According to DFT-r2SCAN, trigonal KNaCu2Te2 (P-3m1) has a lattice parameter along the a axis of 4.415 Å, a unit cell dimension c of 9.295 Å, a density of 4.704 g/cm^3, an average distance from each atom to its closest neighbor of 2.842 Å and a minimum nearest-neighbour distance of 2.550 Å. According to DFT-r2SCAN, hexagonal CaCu2Al3 (P6/mmm) has a lattice parameter along the a axis of 5.369 Å, a unit cell dimension c of 4.065 Å, a density of 4.060 g/cm^3, an average distance from each atom to its closest neighbor of 2.647 Å and an avg. distance from Ca to its 18 NNs of 3.278 Å. At the DFT-r2SCAN level, orthorhombic CrFeIr2 (Pmm2) shows a lattice parameter along the a axis of 2.654 Å, a unit-cell parameter b of 4.131 Å and a unit cell dimension c of 4.548 Å. According to DFT-r2SCAN, Si substituting for As (4-fold site) in Mg4PbP2As2 (P4/mmm) (1 in 8) has a lattice parameter along the a axis of 4.386 Å, a unit cell dimension c of 11.50 Å, an average distance from the impurity site to the 4 nearest atoms of 3.146 Å and a per-atom volume change ΔV/V_0 of -0.002 %.